First-principles data

formula  system  functional  remark  result
interstitial H near the interface of Si3N4 on the polar faces of Al0.25Ga0.75N  5.8 Å into the Al0.25Ga0.75N from interface 2, the N face, (000-1), of Al0.25Ga0.75N against Si3N4, bonded to 1 N at charge +1, bonded to 3 Al at charge -1  HSE06  one site in one model; a metastable level; the H stays a proton, with its electrons on the stack's own atoms; its depth differs with its charge; this method missed its lab check; includes rebonding  vertical transition level relative to the valence band maximum of Al0.25Ga0.75N, q = -1 → 0 0.78 eV; energy gained by relaxing the defect in charge state 0 from the geometry of charge state -1 1.08 eV; offset ΔQ of the potential energy minima in the configuration coordinate diagram, 0/-1 5.8 amu^½ Å
near-interface H interstitial at Al2O3 on Al0.25Ga0.75N(0001)  1.4 Å into the amorphous Al2O3 from interface 1, the Ga face, (0001), of Al0.25Ga0.75N against Al2O3, bonded to 1 H at charge +1, bonded to 1 Al + 1 Ga at charge -1  HSE06  one site in one model; a metastable level; the defect moves or rebonds away from this site; this method missed its lab check  vertical transition level relative to the valence band maximum of Al0.25Ga0.75N, q = 0 → +1 1.84 eV; energy gained by relaxing the defect in charge state +1 from the geometry of charge state 0 1.38 eV; offset ΔQ of the potential energy minima in the configuration coordinate diagram, +1/0 4.1 amu^½ Å